DFT results

rock-salt MgO, point defect Na_Mg, total magnetization (μB): 1 for q = 0, 0 for q = -1 | DD-r2SCAN | generalized coordinate change ΔQ, charge states 0/-1: 1.55 amu^½ Å | maximum atomic displacement between charge states 0 and -1: 0.14 angstrom
3C-SiC (space group F-43m), point defect Mg_Si, total magnetization (μB): 2 for q = 0, 1 for q = -1 | r2SCAN | generalized coordinate change ΔQ, charge states 0/-1: 0.65 amu^½ Å | maximum atomic displacement between charge states 0 and -1: 0.06 angstrom
bixbyite In2O3 (space group Ia-3), point defect Os_In, on In bonded to 6 O at 2.19 Å on average, magnetization 2 μB per cell at charge +3 and 3 μB per cell at charge +2, not the lowest-energy form at charge +2 | DD-r2SCAN | generalized coordinate change ΔQ, charge states +3/+2: 2.54 amu^½ Å | maximum atomic displacement between charge states +3 and +2: 0.15 angstrom
HfZrO4 (space group Pc), (C_O–H_i) defect complex, O position, neighbour shell 2 Hf + 2 Zr averaging 2.19 Å, spin moment 1 μB at q = 0, 0 μB at q = -1, metastable at q = 0 | DD-r2SCAN (remark: one charge is never the lowest (negative U)) | generalized coordinate change ΔQ, charge states 0/-1: 2.71 amu^½ Å | maximum atomic displacement between charge states 0 and -1: 0.21 angstrom
O vacancy near the interface of SiO2 on Si3N4 (model 2), 3.2 Å from interface 1 in a-SiO2, coordinated by 2 Si | HSE06 (remark: one site in one model; this method missed its lab check; includes rebonding) | offset ΔQ of the potential energy minima in the configuration coordinate diagram, +2/0: 11.3 amu^½ Å
hexagonal GaN, (P_N–F_i) defect complex, total magnetic moment 1 μB for q = +2 and 0 μB for q = +1, metastable configuration at q = +1 | HSE06 (remark: it has rearranged away from the named sites; one charge is never the lowest (negative U)) | generalized coordinate change ΔQ, charge states +2/+1: 2.97 amu^½ Å | maximum atomic displacement between charge states +2 and +1: 0.37 angstrom
S_O near the a-HfO2/monolayer MoS2 interface, 1.4 Å from interface 2 in a-HfO2, coordinated by 4 Hf | HSE06+D3(BJ) (remark: one site in one model; a metastable level; includes a wider rearrangement of the stack; not converged with the cell's size; this method missed its lab check; includes rebonding) | offset ΔQ of the potential energy minima in the configuration coordinate diagram, +2/+1: 16.6 amu^½ Å
beta-Si3N4 (space group P63/m), Ge on Si's site next to P on Si's site, net spin 1 μB at charge 0 and 0 μB at charge -1, in a metastable form at charge -1 | HISS (remark: one charge is never the lowest (negative U)) | generalized coordinate change ΔQ, charge states 0/-1: 2.85 amu^½ Å | maximum atomic displacement between charge states 0 and -1: 0.45 angstrom